DFT results

At the HSE06-D3(BJ)//r2SCAN+rVV10 level, the reaction Y* + 3 Htfac(g) → Y vacancy holding 3 H + Y(tfac)3(g) (tfac = trifluoroacetylacetonate) at a top Y atom (originally bonded to 5 O) on clean Y₂O₃(111) surface of the bixbyite phase (cell area 1.94 nm²) (remark: r2SCAN+rVV10 missed its lab check on which materials etch) shows a ΔE_rxn per atom removed (overall reaction) of -1.72 eV.